Within LDA on r2SCAN+rVV10 geometries, a shorted capacitor of polar (Pca21) Hf0.5Zr0.5O2 (111) between Ru(0001) electrodes (6 cation planes thick, ordered alloy, hcp Ru strained to fit the film, abrupt single-domain model, polarization counted from cubic fluorite, with 1/2 F added for each outermost cation at its top interface, polarized toward the top interface) (remark: not checked against measurements; includes any change in the interface's reconstruction) is found to have an energy change from the stoichiometric interface (relative to F2 at 0 K, uncorrected) of -3.91 eV per F added.